## tetragonal intermetallic NiCuAl (No. 107), (100)-plane biaxial strain: +2%
PBEsol results
remark: doubtful
average of the two in-plane principal stresses (tension taken as positive): 1.320 GPa

## monoclinic tin cadmium oxide SnCdO2 (No. 11), keeping the SnZnO2 lattice
r2SCAN+D3(BJ) results
average electron effective mass: 0.29 m_e